crystal & space group & method & result \\
\hline
CrCoNi & Imm2 & DFT (r2SCAN) & largest spin moment within a sphere 2.34 μB \\
RbNdP$_{4}$O$_{12}$ & C2/c & DFT (r2SCAN) & bulk over shear modulus 1.16; longitudinal sound speed 4.41 km/s; transverse sound speed 2.79 km/s; mean sound speed 3.07 km/s; Debye temperature 379 K; minimum lattice thermal conductivity 0.96 W/(m K) \\
MgCrON & P4/mmm & DFT (r2SCAN) & quadrupole coupling size (Cr) 52.6 MHz; highest NQR line (Cr) 26.3 MHz; field gradient Vzz (O) -9.31 ×10²¹ V/m²; field gradient's asymmetry (O) 0.00; quadrupole coupling size (O) 5.76 MHz; highest NQR line (O) 1.73 MHz \\
CuSO3 & C2/m & r2SCAN+rVV10 & nearest neighbours (S–O) 1.52 Å; nearest neighbours (Cu–O) 1.93 Å \\